Calculated properties

At the DFT-LDA level, AlMg₂NaS₂Se₂ (space group Fmm2) (remark: doubtful: it includes the strain energy of another functional's geometry) shows an E_mix (ref. NaMg₂AlS₄ and NaMg₂AlSe₄, both I4̄2m) of 4.313 meV per atom.